First-principles data

Task: estimate the HSE result for boron replacing silicon next to boron replacing carbon (B_Si–B_C) in 3C-SiC (3C polytype, charge +1, spin 1/2, about Cs symmetry, nucleus: C with 4 Si at 1.88 to 1.90 Å, 3.09 Å from the atom with the most spin, mean of 2 alike) (remark: probably depends on the cell's size).
Answer: smallest-magnitude principal value of the ¹³C hyperfine tensor 1.09 MHz, ¹³C hyperfine principal value A_2 (intermediate in magnitude) 1.20 MHz, largest-magnitude principal component of the carbon-13 HFC tensor 25.9 MHz and core contribution to A_iso(¹³C) -9.28 MHz